The reaction BH3(g) → BH2* + H* (dissociative adsorption; BH2 goes to the Ge atom and H to the Si atom) at the two atoms of one dimer (bare Si and bare Ge) on hydrogen-passivated (2×1) reconstruction of the silicon (001) surface, outside the reaction site (A = 2.36 nm² per surface cell) was studied in r2SCAN+rVV10 (remark: other bonds change too), where its length of the new B-Ge bond in the product equals 1.99 Å and its length of the new H-Si bond in the product equals 1.50 Å.